With r2SCAN, we obtain for a (100)-oriented surface of germanium arsenide (space group C2/m) an ionisation energy of 5.47 eV.

Calculations on NdCrB4 (space group Pbam) with r2SCAN (remark: 4f moments left out) yield a magnetic moment of 0.00 μB/atom.